Simulation summary

Task: estimate the r2SCANh result for Al5 Cd6 Cu6 S18 Sn1 in Pm (spin-paired calculation).
Answer: mean atomic volume 20.9 Å3/atom

Q: What does r2SCAN+rVV10 give for Pb2MgZn7Sn2O8 in P1?
A: The mean atomic volume is 15.4 Å3/atom.

Q: What does r2SCAN+rVV10 give for the lithium copper telluride Li$_9$Cu$_7$Te$_8$ in F$\bar{4}$3m?
A: The mean atomic volume is 18.8 Å3/atom.

Task: estimate the r2SCAN+rVV10 result for ordered AcSb$_{0.5}$P$_{0.5}$ in P6$_3$/mmc.
Answer: mean atomic volume 35.2 Å3/atom

Task: estimate the r2SCAN meta-GGA result for CsNbBAsO6 in Pna21.
Answer: mean atomic volume 15.6 Å3/atom

Q: What does r2SCAN meta-GGA give for intermetallic Hf$_3$OsAu$_2$Al in Cmcm?
A: The mean atomic volume is 18.1 Å3/atom.

Task: estimate the r2SCAN meta-GGA result for the strontium niobium oxide SrNb$_2$O$_4$ in Pbcm.
Answer: mean atomic volume 13.4 Å3/atom

Q: What does r2SCAN+rVV10 give for ordered GaSb$_{0.75}$As$_{0.25}$ in I$\bar{4}$2m?
A: The mean atomic volume is 26.9 Å3/atom.

Task: estimate the HSE06 hybrid DFT result for the manganese hafnium tungsten oxide MnHfW$_3$O$_{12}$ in R$\bar{3}$.
Answer: mean atomic volume 19.7 Å3/atom

Task: estimate the r2SCAN meta-GGA result for the sodium hafnium titanium nitride NaHfTi$_2$N$_4$ in P3m1.
Answer: mean atomic volume 11.2 Å3/atom

Task: estimate the r2SCAN+U result for the magnesium nickel oxide MgNi$_3$O$_4$ in P6$_3$mc.
Answer: mean atomic volume 9.3 Å3/atom

Task: estimate the DFT (PBEsol) result for intermetallic Ba$_2$Sc$_8$Ir$_5$Al$_3$ in I4/mmm.
Answer: mean atomic volume 21.2 Å3/atom